Relaxed structures from a DFT study of an adlayer of CH3 on Al/Cu-terminated θ-CuAl2(101)

They can include metastable forms and reference structures, such as a clean host or a free molecule. Learned potentials proposed many of the starting structures, and made any amorphous part.

A slab (Al48C18Cu24H54), relaxed in rev-vdW-DF2 with the first 30 atoms held:
144
Lattice="12.0884 0 0 -3.0221 11.6434 0 0 0 22.5" pbc="T T F"
Al 3.979 2.763 6
Al 10.023 2.763 6
Al 0.957 6.644 6
Al 7.001 6.644 6
Al -2.065 10.525 6
Al 3.979 10.525 6
Cu 0 1.254 6.348
Cu 6.044 1.254 6.348
Cu 3.022 5.135 6.348
Cu 9.066 5.135 6.348
Cu 0 9.016 6.348
Cu 6.044 9.016 6.348
Al 0.957 3.626 6.696
Al 7.001 3.626 6.696
Al 3.979 7.507 6.696
Al 10.023 7.507 6.696
Al 0.957 11.388 6.696
Al 7.001 11.388 6.696
Al 2.065 1.235 7.896
Al 8.11 1.235 7.896
Al -0.957 5.116 7.896
Al 5.088 5.116 7.896
Al 2.065 8.997 7.896
Al 8.11 8.997 7.896
Cu 3.022 3.607 8.244
Cu 9.066 3.607 8.244
Cu 0 7.488 8.244
Cu 6.044 7.488 8.244
Cu 3.022 11.369 8.244
Cu 9.066 11.369 8.244
Al 2.039 5.943 8.524
Al -0.952 9.852 8.536
Al 5.141 2.135 8.633
Al 11.115 2.092 8.551
Al 8.074 5.967 8.585
Al 5.073 9.871 8.554
Al 4.026 7.408 9.65
Al 0.997 3.57 9.757
Al 9.991 7.445 9.826
Al 0.966 11.356 9.819
Al 7.041 11.316 9.886
Cu 9.085 2.047 10.109
Cu 3.069 2.071 10.149
Al 7.081 3.588 10.058
Cu -0.018 5.938 10.109
Cu 2.977 9.809 10.142
Cu 6.061 5.915 10.178
Cu 9.073 9.8 10.189
Al 7.047 0.616 10.398
Al 9.949 4.535 10.358
Al 4.043 4.407 10.468
Al 1.09 8.197 10.488
Al 7.077 8.243 10.482
Al 0.911 0.711 10.605
Al -0.869 9.95 11.272
Al 2.098 5.864 11.436
Al 5.134 9.811 11.398
Al 10.952 2.166 11.623
Al 5.146 2.146 11.687
Al 8.109 5.95 11.725
Cu 3.284 8.06 11.837
Cu -0.024 4.344 11.882
Cu 9.016 0.433 12.029
Cu 3.044 0.506 12.049
Cu 5.992 4.418 12.187
Cu 8.995 8.203 12.178
Al 2.392 11.075 12.236
C 0.061 8.597 12.526
H -0.451 7.633 12.646
H 1.132 8.441 12.76
H 7.856 1.607 13.042
H 9.54 3.431 13.144
Al 1.184 1.514 13.34
C 10.632 3.528 13.25
H 10.754 4.634 13.335
H 4.414 5.881 13.347
H -0.258 9.257 13.353
H -2.368 9.952 13.418
H 8.286 11.532 13.537
H 6.827 8.976 13.649
H 2.667 3.577 13.743
H 1.018 4.206 13.78
C 5.374 5.63 13.828
H 6.043 6.498 13.771
C 8.335 1.14 13.937
C 1.635 3.328 14.039
C 9.49 9.114 14.091
C 2.818 0.415 14.172
H 10.964 3.141 14.222
H -0.244 6.23 14.245
H 5.164 9.241 14.151
C 2.607 10.564 14.155
C 11.742 0.538 14.32
H 3.845 0.739 14.352
Al 9.244 7.045 14.391
C 6.211 9.434 14.438
H 3.531 10.009 14.352
H -0.298 10.988 14.388
H 7.461 0.783 14.515
H 8.762 1.994 14.476
Al 6.033 3.696 14.498
H 1.773 9.922 14.476
H 11.079 1.344 14.657
H 2.278 6.467 14.725
H -1.71 9.025 14.743
H 8.645 9.437 14.705
H 2.601 11.449 14.81
Al 6.476 11.353 14.808
H 5.112 5.553 14.911
H 2.275 0.911 15.007
C -1.077 6.321 14.958
H 1.594 3.277 15.144
H 8.613 4.178 15.144
H -2.976 11.61 15.171
H 3.479 7.597 15.406
H 6.384 8.87 15.368
H 3.672 2.829 15.477
H -1.189 5.356 15.477
C 7.67 3.843 15.597
C 2.585 6.999 15.642
C 4.735 2.845 15.729
H -0.749 7.046 15.729
H 7.018 6.819 15.881
H 1.764 7.7 15.879
H 5.043 1.813 15.966
C 8.083 7.05 16.003
H 7.847 2.881 16.103
H 7.411 4.558 16.394
H 8.15 8.05 16.466
C 9.494 0.197 16.716
H 4.858 3.407 16.675
H 8.504 6.335 16.725
H 9.732 1.255 16.91
H 0.556 4.552 17.07
Al 2.867 5.752 17.143
H 8.501 0.001 17.16
H 7.194 11.23 17.283
H 5.425 6.064 17.547
H 1.812 3.481 17.748
C 1.446 4.521 17.716
C 4.538 5.87 18.172
H 1.118 4.758 18.743
H 4.742 4.978 18.784
H 4.473 6.725 18.87

A slab (Al48C18Cu24H54), relaxed in rev-vdW-DF2 with the first 30 atoms held:
144
Lattice="12.0884 0 0 -3.0221 11.6434 0 0 0 22.5" pbc="T T F"
Al 3.979 2.763 6
Al 10.023 2.763 6
Al 0.957 6.644 6
Al 7.001 6.644 6
Al -2.065 10.525 6
Al 3.979 10.525 6
Cu 0 1.254 6.348
Cu 6.044 1.254 6.348
Cu 3.022 5.135 6.348
Cu 9.066 5.135 6.348
Cu 0 9.016 6.348
Cu 6.044 9.016 6.348
Al 0.957 3.626 6.696
Al 7.001 3.626 6.696
Al 3.979 7.507 6.696
Al 10.023 7.507 6.696
Al 0.957 11.388 6.696
Al 7.001 11.388 6.696
Al 2.065 1.235 7.896
Al 8.11 1.235 7.896
Al -0.957 5.116 7.896
Al 5.088 5.116 7.896
Al 2.065 8.997 7.896
Al 8.11 8.997 7.896
Cu 3.022 3.607 8.244
Cu 9.066 3.607 8.244
Cu 0 7.488 8.244
Cu 6.044 7.488 8.244
Cu 3.022 11.369 8.244
Cu 9.066 11.369 8.244
Al 4.978 2.049 8.527
Al 2.08 6.017 8.529
Al 8.123 6.029 8.497
Al 11.02 2.01 8.569
Al -0.956 9.866 8.597
Al 5.086 9.871 8.572
Al 0.911 3.576 9.51
Al 6.964 3.548 9.622
Al 10.1 7.417 9.832
Al 4.013 7.446 9.85
Al 0.992 11.325 9.899
Al 6.988 11.331 9.869
Cu 8.979 2.055 10.144
Cu 6.067 5.924 10.132
Cu 9.066 9.79 10.137
Cu 0.139 5.874 10.229
Cu 3.05 9.733 10.152
Cu 2.911 2.174 10.273
Al 1.086 8.207 10.411
Al 7.062 0.455 10.521
Al 1.027 0.55 10.488
Al 10.249 4.332 10.548
Al 3.976 4.498 10.526
Al 7.043 8.259 10.515
Al 5.131 2.031 11.33
Al 8.263 5.912 11.287
Al 5.151 9.791 11.431
Al 11.02 1.946 11.55
Al -0.948 9.731 11.616
Al 2.125 6.016 11.777
Cu 0.638 3.867 11.851
Cu 6.25 4.253 11.864
Cu 3.032 0.502 12.098
Cu 9.09 0.452 12.15
Cu 9.083 8.27 12.057
Cu 1.481 10.041 12.103
Al 8.429 10.956 12.278
H 7.181 3.044 13.002
Al 2.711 2.784 13.066
H -1.297 5.516 13.236
H 8.282 4.432 13.518
H 4.417 4.786 13.558
C 2.407 6.789 13.581
H 3.413 7.228 13.663
H 7.407 8.391 13.739
H 7.236 0.096 13.837
C 7.83 3.473 13.809
H 0.048 4.109 13.815
H 1.676 7.589 13.768
C 0.847 3.348 13.865
Al 9.259 2.101 14.014
C 4.088 3.85 14.04
C 8.364 7.917 14.004
Al -1.486 8.022 13.954
C 2.107 10.321 13.963
C 8.283 0.228 14.125
C -1.11 6.108 14.145
H 3.033 9.747 14.122
H -0.279 11.533 14.106
C 2.822 0.987 14.187
H 0.363 2.413 14.162
H 4.979 3.23 14.224
H 8.192 6.847 14.185
C 8.719 11.079 14.237
H 2.294 11.388 14.152
H 5.709 10.892 14.338
H 2.313 6.033 14.377
H 11.833 0.494 14.508
H -0.072 5.963 14.472
H -2.462 10.566 14.574
H 3.751 1.189 14.737
H 7.233 3.612 14.723
H 1.455 3.717 14.714
H 1.334 9.956 14.654
H 1.969 1.259 14.825
H 5.564 6.426 14.797
H 7.866 10.672 14.799
H 10.323 5.724 14.948
H 8.681 8.417 14.946
H 3.705 4.136 15.038
H 5.118 8.144 14.974
H 8.225 0.697 15.137
H 6.071 1.677 15.523
C 5.424 7.239 15.528
C -0.847 8.956 15.576
H -0.737 10.046 15.599
C 10.262 2.421 15.688
H 10.77 3.396 15.691
H 0.131 8.515 15.832
H 10.977 1.653 16.013
H 4.562 6.957 16.157
H 8.151 5.194 16.401
H -1.532 8.686 16.401
H 9.472 2.479 16.461
C 5.952 1.565 16.612
Al 7.052 7.552 16.584
H 4.327 9.965 16.685
H 5.293 2.383 16.947
H 6.861 10.144 16.873
H 6.948 1.74 17.056
C 8.181 6.027 17.122
H 2.929 8.943 17.089
Al 2.224 11.431 17.123
H 2.689 0.279 17.233
H 9.238 6.304 17.273
C 3.432 9.896 17.322
C 7.401 9.325 17.374
H 8.468 9.597 17.409
C 0.403 11.397 17.865
H 7.829 5.618 18.085
H 0.014 10.389 18.069
H 7.05 9.319 18.422
H 3.783 9.824 18.367
H 3.445 0.3 18.826

A slab (Al48C18Cu24H54), relaxed in rev-vdW-DF2 with the first 30 atoms held:
144
Lattice="12.0884 0 0 -3.0221 11.6434 0 0 0 22.5" pbc="T T F"
Al 3.979 2.763 6
Al 10.023 2.763 6
Al 0.957 6.644 6
Al 7.001 6.644 6
Al -2.065 10.525 6
Al 3.979 10.525 6
Cu 0 1.254 6.348
Cu 6.044 1.254 6.348
Cu 3.022 5.135 6.348
Cu 9.066 5.135 6.348
Cu 0 9.016 6.348
Cu 6.044 9.016 6.348
Al 0.957 3.626 6.696
Al 7.001 3.626 6.696
Al 3.979 7.507 6.696
Al 10.023 7.507 6.696
Al 0.957 11.388 6.696
Al 7.001 11.388 6.696
Al 2.065 1.235 7.896
Al 8.11 1.235 7.896
Al -0.957 5.116 7.896
Al 5.088 5.116 7.896
Al 2.065 8.997 7.896
Al 8.11 8.997 7.896
Cu 3.022 3.607 8.244
Cu 9.066 3.607 8.244
Cu 0 7.488 8.244
Cu 6.044 7.488 8.244
Cu 3.022 11.369 8.244
Cu 9.066 11.369 8.244
Al 5.015 2.102 8.539
Al 8.077 5.962 8.537
Al 5.017 9.803 8.487
Al 11.099 2.115 8.626
Al 2.084 5.981 8.58
Al -0.936 9.872 8.559
Al 10.039 7.475 9.638
Al 6.91 11.337 9.649
Al 7.03 3.5 9.76
Al 0.988 3.616 9.786
Al 1.019 11.312 9.784
Al 4.048 7.369 9.925
Cu 0.04 5.961 10.14
Cu 3.029 9.763 10.095
Cu 9.025 9.803 10.052
Cu 6.146 5.853 10.232
Cu 2.852 2.074 10.28
Cu 9.098 2.09 10.254
Al 7.174 0.369 10.405
Al 9.783 4.788 10.382
Al 4.018 4.444 10.456
Al 1.096 8.218 10.508
Al 7.113 8.165 10.531
Al 0.845 0.423 10.593
Al 5.181 9.722 11.345
Al 5.071 1.965 11.354
Al -0.921 9.737 11.447
Cu -0.364 4.212 11.742
Al 2.03 5.864 11.719
Cu 9.196 8.192 11.821
Cu 3.022 0.337 11.924
H 10.66 1.085 11.877
Cu 6.112 4.14 12.009
Cu 7.425 2.079 12.101
Cu 3.127 8.292 12.076
Al 7.968 6.01 12.164
C 11.626 0.768 12.306
Al -0.869 6.904 12.254
Al 1.078 2.328 12.392
H 8.615 11.311 12.387
Al 9.401 3.457 12.589
H 4.616 6.121 13.011
H 2.233 9.673 13.086
H 4.644 0.035 13.35
H 8.612 0.743 13.43
H 11.63 1.094 13.362
H 5.859 7.275 13.501
C 2.1 5.359 13.666
H 8.336 9.495 13.743
H 3.527 1.355 13.915
H 3.005 4.769 13.875
C 5.014 6.678 13.873
C 7.697 0.849 14.042
H 1.226 4.774 13.982
C 4.49 0.851 14.087
Al 6.039 2.146 14.105
C 2.468 9.177 14.056
H 4.188 11.507 14.053
C 8.139 6.119 14.185
C -0.613 6.934 14.233
H 2.091 6.24 14.327
C 1.433 2.248 14.365
C 9.85 3.275 14.528
H 9.164 5.914 14.515
H 7.87 7.132 14.52
H 0.355 7.385 14.479
H 1.485 8.927 14.484
H -2.587 10.611 14.523
H 5.406 5.939 14.592
H 5.343 9.433 14.597
H 1.491 1.201 14.705
H 10.252 2.267 14.717
H 2.324 2.778 14.724
H 7.47 5.403 14.676
H -0.645 5.938 14.698
H -1.399 7.557 14.68
C 8.693 9.891 14.717
H 2.866 10.018 14.653
Al 3.703 7.775 14.84
H 0.559 2.708 14.858
H 10.607 4.002 14.855
H 4.392 0.325 15.06
H 8.046 1.114 15.057
H 8.956 3.403 15.157
H 9.143 9.04 15.259
C 5.946 3.281 15.725
H 5.035 3.903 15.725
C 5.575 9.424 15.679
H -0.458 10.053 15.738
Al 7.196 10.569 15.79
H 6.804 3.946 15.897
H 5.868 8.413 16.006
H 4.747 9.815 16.284
H 5.872 2.612 16.601
H 2.199 6.712 16.667
C 3.098 7.35 16.664
H 11.104 1.144 16.794
C -0.222 9.991 16.815
H 3.253 11.503 16.781
H 0.342 9.057 16.967
C 10.367 0.381 17.088
H 3.88 6.808 17.22
H 2.851 8.259 17.236
H 9.409 0.886 17.286
H 3.266 2.492 17.338
H -1.189 9.889 17.335
Al 0.745 11.601 17.407
H 1.74 1.589 17.483
C 2.692 11.502 17.733
C 2.791 1.614 17.806
H 7.688 11.606 18.051
H 6.094 0.707 18.324
H 2.968 10.573 18.259
H 2.796 1.806 18.894

A slab (Al48C18Cu24H54), relaxed in rev-vdW-DF2 with the first 30 atoms held:
144
Lattice="12.0884 0 0 -3.0221 11.6434 0 0 0 22.5" pbc="T T F"
Al 3.979 2.763 6
Al 10.023 2.763 6
Al 0.957 6.644 6
Al 7.001 6.644 6
Al -2.065 10.525 6
Al 3.979 10.525 6
Cu 0 1.254 6.348
Cu 6.044 1.254 6.348
Cu 3.022 5.135 6.348
Cu 9.066 5.135 6.348
Cu 0 9.016 6.348
Cu 6.044 9.016 6.348
Al 0.957 3.626 6.696
Al 7.001 3.626 6.696
Al 3.979 7.507 6.696
Al 10.023 7.507 6.696
Al 0.957 11.388 6.696
Al 7.001 11.388 6.696
Al 2.065 1.235 7.896
Al 8.11 1.235 7.896
Al -0.957 5.116 7.896
Al 5.088 5.116 7.896
Al 2.065 8.997 7.896
Al 8.11 8.997 7.896
Cu 3.022 3.607 8.244
Cu 9.066 3.607 8.244
Cu 0 7.488 8.244
Cu 6.044 7.488 8.244
Cu 3.022 11.369 8.244
Cu 9.066 11.369 8.244
Al 5.07 9.853 8.54
Al 5.031 2.046 8.551
Al 11.107 2.048 8.578
Al 2.09 6 8.577
Al 8.072 5.954 8.574
Al -0.968 9.859 8.578
Al 6.989 3.543 9.737
Al 1.001 3.579 9.701
Al 9.98 7.446 9.74
Al 6.955 11.342 9.748
Al 4.058 7.506 9.839
Al 1.066 11.358 9.94
Cu 3.011 2.063 10.232
Cu 9.033 2.075 10.184
Cu 6.177 5.898 10.21
Cu -0.035 5.976 10.197
Cu 3.112 9.802 10.205
Cu 8.992 9.847 10.159
Al 4.276 4.266 10.364
Al 10.186 4.311 10.366
Al 0.999 8.416 10.417
Al 7.091 0.447 10.517
Al 0.875 0.65 10.47
Al 6.873 8.401 10.476
Al 2.085 5.901 11.459
Al -0.995 9.861 11.488
Al 5.084 1.831 11.684
Al 11.002 2.071 11.778
Cu 0.151 4.24 11.898
Cu 4.478 6.184 11.893
Cu 9.059 8.206 11.919
Cu 9.1 0.44 12.019
Al 7.781 6.124 12.029
Cu 2.885 8.165 12.05
Al 5.051 9.79 12.032
Cu 2.846 0.496 12.07
Al -0.703 7.197 12.276
Al 2.549 3.325 12.368
Al 8.294 10.996 12.355
H 8.371 3.593 12.609
C 8.447 4.579 13.085
C 5.757 2.58 13.398
H 5.724 3.679 13.406
H 9.492 4.75 13.385
H 6.815 2.279 13.474
C -0.43 3.068 13.556
H 0.906 8.898 13.6
C 2 8.955 13.626
C 8.234 7.494 13.677
H 2.271 10.018 13.662
H 5.052 7.863 13.834
H 7.223 7.09 13.897
C 5.16 8.961 13.898
C 2.962 0.096 13.989
H 0.278 2.375 14.032
H 10.648 2.871 13.952
H -0.198 4.076 13.962
H 7.837 4.562 14.006
H 8.153 8.536 14.01
C -0.485 6.788 14.213
H 5.214 2.207 14.276
C 2.781 3.649 14.32
H 8.939 6.97 14.332
H 6.152 9.199 14.313
H -0.203 10.69 14.274
C 8.83 10.796 14.269
H 3.953 0.406 14.352
Al 8.621 0.616 14.397
H 0.557 6.519 14.447
H -2.42 10.104 14.437
H 2.195 0.696 14.501
H 3.735 4.168 14.493
H -1.138 5.963 14.538
H 2.358 8.437 14.527
H 4.371 9.366 14.543
H 0.071 0.139 14.647
H 1.978 4.304 14.691
H 5.571 5.651 14.722
H 3.045 11.459 14.729
H -0.743 7.673 14.818
H 2.784 2.727 14.919
H 7.989 10.466 14.901
C 6.925 0.134 15.33
H 10.79 1.534 15.717
C 9.704 1.45 15.833
H 6.965 5.675 15.831
C 5.874 5.815 15.775
H 6.677 1.075 15.856
H 9.303 2.464 16.022
H 4.15 10.997 16.071
H 5.406 4.996 16.348
H 2.724 6.994 16.335
H 1.12 10.105 16.386
Al 5.252 7.558 16.476
H 9.504 0.863 16.747
H 4.469 2.539 16.713
H 7.545 8.78 16.676
H 2.907 8.663 16.931
C 3.349 7.656 16.956
H 6.223 9.912 17.068
H -0.07 11.232 17.054
C 6.558 8.867 17.159
C 0.873 10.708 17.275
C 5.049 2.258 17.607
H 5.986 2.838 17.598
Al 5.343 0.311 17.768
H 3.241 7.297 17.997
H 0.68 9.995 18.094
H 6.722 8.697 18.238
H 4.468 2.614 18.478
H 7.759 0.283 18.741
H 4.081 10.271 18.713
C 3.822 11.328 18.881
H 3.552 11.419 19.948

A slab (Al48C18Cu24H54), relaxed in rev-vdW-DF2 with the first 30 atoms held:
144
Lattice="12.0884 0 0 -3.0221 11.6434 0 0 0 22.5" pbc="T T F"
Al 3.979 2.763 6
Al 10.023 2.763 6
Al 0.957 6.644 6
Al 7.001 6.644 6
Al -2.065 10.525 6
Al 3.979 10.525 6
Cu 0 1.254 6.348
Cu 6.044 1.254 6.348
Cu 3.022 5.135 6.348
Cu 9.066 5.135 6.348
Cu 0 9.016 6.348
Cu 6.044 9.016 6.348
Al 0.957 3.626 6.696
Al 7.001 3.626 6.696
Al 3.979 7.507 6.696
Al 10.023 7.507 6.696
Al 0.957 11.388 6.696
Al 7.001 11.388 6.696
Al 2.065 1.235 7.896
Al 8.11 1.235 7.896
Al -0.957 5.116 7.896
Al 5.088 5.116 7.896
Al 2.065 8.997 7.896
Al 8.11 8.997 7.896
Cu 3.022 3.607 8.244
Cu 9.066 3.607 8.244
Cu 0 7.488 8.244
Cu 6.044 7.488 8.244
Cu 3.022 11.369 8.244
Cu 9.066 11.369 8.244
Al 4.93 2.021 8.484
Al 8.015 5.921 8.479
Al -0.966 9.82 8.543
Al 11.046 2.122 8.626
Al 2.081 6.032 8.623
Al 5.159 9.891 8.643
Al 6.851 3.535 9.505
Al 0.995 3.637 9.607
Al 10.089 7.306 9.623
Al 0.991 11.292 9.832
Al 7.137 11.421 9.786
Al 4.05 7.469 9.889
Cu 9.064 9.673 10.146
Cu 2.957 2.079 10.216
Al 1.103 8.323 10.204
Cu 3.174 9.892 10.194
Al 1.076 0.31 10.348
Al 6.626 0.847 10.306
Cu 8.891 2.092 10.252
Cu 0.032 5.877 10.358
Al 7.402 7.858 10.399
Cu 6.089 5.807 10.521
Al 4.195 4.181 10.698
Al 8.823 4.783 10.877
Al 11.053 3.47 11.171
Al -0.937 9.701 11.482
Al 5.249 10.796 11.45
H 2.182 4.54 11.695
Cu 9.404 7.898 11.932
Cu 2.751 8.176 11.927
Cu 2.838 0.326 11.972
Al 4.819 1.811 11.994
Cu 6.625 3.855 12.07
Al 1.156 2.288 12.197
Al 7.853 10.1 12.235
C 2.955 4.901 12.401
Al 4.505 6.304 12.391
Cu 7.323 1.478 12.501
H 9.999 1.847 12.462
Cu -1.484 5.761 12.465
Al 0.257 7.54 12.461
C 11.046 2.082 12.747
H 11.484 1.069 12.805
Al 7.615 6.194 12.76
H 2.396 5.745 12.854
H 4.837 9.075 12.887
C 5.793 9.611 13.062
H 3.11 4.154 13.19
H 6.47 8.744 13.201
C 4.159 0.592 13.61
H 2.606 9.059 13.621
H 1.865 11.421 13.69
H 11.03 2.506 13.755
C 1.651 8.485 13.79
H 9.505 4.369 13.864
H 3.185 0.194 13.981
H 5.731 10.138 14.022
C 1.497 2.498 14.139
H 0.956 9.291 14.075
C 8.458 10.618 14.052
H -2.582 10.953 14.073
H 3.907 11.325 14.067
C 7.342 0.647 14.392
H 4.395 1.358 14.364
H 2.545 2.575 14.447
C 4.491 6.654 14.359
Al 6.918 2.869 14.543
H 0.977 3.399 14.497
C 10.276 4.829 14.5
H 7.832 11.407 14.499
H 1.059 1.633 14.663
H 3.463 6.467 14.699
C 7.615 6.743 14.685
H 4.774 7.666 14.673
H 1.857 7.865 14.67
H 8.38 9.734 14.707
H 8.371 0.502 14.751
H 10.925 4.014 14.846
Al -0.551 6.378 14.808
H 4.318 3.582 14.855
H 5.136 5.941 14.883
H 8.629 7.071 14.945
H 6.932 7.576 14.893
H -1.834 8.73 15.132
H 6.725 0.865 15.289
H 1.808 5.201 15.268
H 9.686 5.169 15.371
H 7.332 5.915 15.352
C 5.189 3.288 15.455
C -1.198 8.046 15.707
H 9.273 2.674 15.811
C 0.998 5.683 15.833
H -0.242 8.557 15.935
C 8.253 3.03 16.007
H 4.878 2.459 16.117
H 5.407 4.136 16.127
H 1.374 10.832 16.144
H 1.275 0.083 16.369
H 8.315 4.035 16.449
H 1.451 6.489 16.435
H 0.627 4.927 16.549
H -1.71 7.77 16.645
H 7.824 2.378 16.791
H 2.01 9.444 17.063
C 1.346 10.322 17.121
H 9.17 10.753 17.289
C -1.913 11.203 17.324
Al -0.493 9.899 17.728
H 1.808 11.015 17.848
H 1.081 0.337 18.107
H -0.102 7.668 18.994
C -0.719 8.567 19.16
H -1.763 8.238 19.282
H -0.405 8.985 20.132

A slab (Al48C18Cu24H54), relaxed in rev-vdW-DF2 with the first 30 atoms held:
144
Lattice="12.0884 0 0 -3.0221 11.6434 0 0 0 22.5" pbc="T T F"
Al 3.979 2.763 6
Al 10.023 2.763 6
Al 0.957 6.644 6
Al 7.001 6.644 6
Al -2.065 10.525 6
Al 3.979 10.525 6
Cu 0 1.254 6.348
Cu 6.044 1.254 6.348
Cu 3.022 5.135 6.348
Cu 9.066 5.135 6.348
Cu 0 9.016 6.348
Cu 6.044 9.016 6.348
Al 0.957 3.626 6.696
Al 7.001 3.626 6.696
Al 3.979 7.507 6.696
Al 10.023 7.507 6.696
Al 0.957 11.388 6.696
Al 7.001 11.388 6.696
Al 2.065 1.235 7.896
Al 8.11 1.235 7.896
Al -0.957 5.116 7.896
Al 5.088 5.116 7.896
Al 2.065 8.997 7.896
Al 8.11 8.997 7.896
Cu 3.022 3.607 8.244
Cu 9.066 3.607 8.244
Cu 0 7.488 8.244
Cu 6.044 7.488 8.244
Cu 3.022 11.369 8.244
Cu 9.066 11.369 8.244
Al 11.056 2.038 8.535
Al 1.975 5.914 8.525
Al -0.952 9.949 8.528
Al 4.958 2.007 8.591
Al 8.071 5.914 8.627
Al 5.016 9.773 8.551
Al 10.02 7.639 9.451
Al 4.001 7.334 9.646
Al 6.987 11.341 9.646
Al 6.931 3.533 9.672
Al 1.016 3.594 9.705
Al 1.038 11.185 9.809
Cu 9.024 1.98 10.177
Cu 10.684 3.849 10.201
Cu 0.017 5.894 10.238
Cu 3.042 9.652 10.215
Cu 8.907 9.905 10.182
Al 7.45 0.085 10.344
Cu 2.888 1.952 10.253
Cu 6.07 5.912 10.3
Al 4.037 4.437 10.425
Al 1.385 7.89 10.369
Al 7.05 8.153 10.573
Al 0.706 0.742 10.727
Al -1.099 9.864 11.339
Al 9.937 5.841 11.361
Al 4.967 2.128 11.487
H 5.096 8.562 11.65
Cu 9.295 8.089 11.795
Al 8.654 3.722 11.929
Cu 7.268 1.814 12.001
Cu 2.655 11.474 11.982
Cu 6.122 4.198 12.076
Cu 1.149 9.63 12.103
Al 7.585 10.186 12.193
C -0.079 1.683 12.331
H 0.228 2.742 12.285
C 5.824 9.101 12.281
Al 3.152 0.348 12.371
H 10.911 1.657 12.395
Al -0.249 7.452 12.444
H 5.284 10.052 12.468
Al 7.506 6.222 12.571
H 3.537 7.193 12.835
H 5.895 8.547 13.228
H 0.335 1.27 13.26
H 3.059 3.326 13.45
H 2.995 5.045 13.812
H 0.478 5.487 13.915
C 3.341 7.556 13.857
Al 2.923 9.49 13.878
H 9.947 0.224 13.992
C 7.62 11.01 13.99
C -0.095 6.401 14.142
H 4.753 11.419 14.159
Al 5.232 3.689 14.338
C 3.107 4.056 14.28
H 2.501 6.977 14.261
H 8.612 11.36 14.294
C 2.67 0.545 14.389
H 2.891 1.623 14.402
C 7.622 6.981 14.422
H 8.193 7.921 14.432
H -2.35 9.466 14.405
Al 0.221 9.951 14.353
H 5.302 1.072 14.458
H -1.098 6.096 14.487
H 4.23 7.328 14.471
H 1.604 0.431 14.617
H 7.267 10.279 14.733
H 2.151 3.845 14.808
C 4.259 10.66 14.781
H 6.815 1.825 14.932
H 6.632 7.186 14.857
C 5.721 1.905 15.04
H 0.068 2.924 14.988
H 0.405 6.919 14.973
H 8.148 6.28 15.09
C -1.512 9.387 15.109
H 8.757 3.181 15.193
H 5.038 9.972 15.156
H 3.241 0.242 15.292
H -1.472 8.346 15.463
H 3.822 11.184 15.641
H 6.74 4.622 15.693
C 1.531 9.632 15.912
H 2.497 9.112 16.018
H -1.744 10.024 15.982
H 5.485 1.743 16.105
C 0.105 2.656 16.058
C 5.736 4.83 16.11
H 0.985 2.023 16.232
H 5.675 5.925 16.167
C 8.947 3.071 16.278
Al 3.678 4.348 16.341
H 0.839 8.988 16.482
H 1.648 10.581 16.461
Al 10.474 1.872 16.593
H 0.254 3.601 16.612
H 3.266 6.925 16.622
H 8.009 2.744 16.748
H 9.188 4.081 16.652
H 1.745 6.018 16.759
H 3.308 1.804 16.97
C 2.822 5.993 16.999
H 5.863 4.438 17.138
H 6.334 11.296 17.272
H 8.105 11.124 17.372
C 3.437 2.761 17.495
C 10.288 0.17 17.551
H 2.55 2.902 18.135
H 2.9 6.013 18.099
H 4.301 2.641 18.171
H 10.238 0.345 18.64
